A neutral Sn-on-Ge antisite (site 6 of 7) in SnGe13 [Imm2] (28-atom cell, Ge-rich) was studied in PBEsol, where its energy of formation equals 0.00 eV.